formula; symmetry; method; band edge's slope at 300 K (valence edge at a fixed lattice) [meV/K]; band edge's zero point shift (valence edge at a fixed lattice) [meV]; band edge's shift at 300 K (valence edge at a fixed lattice) [meV]
monoclinic IrSb₂; P2₁/c; r²SCAN; 0.17; 24; 60